According to r²SCAN, boron at a Σ19 [1-10](116) symmetrical tilt grain boundary in body-centered cubic tungsten (interstitial, 1.62 solute atoms/nm²) has a shortest B-W distance of 2.29 Å, a Bader charge of the B solute of -1.15 e and an expansion normal to the boundary, relative to the clean one of 0.03 Å.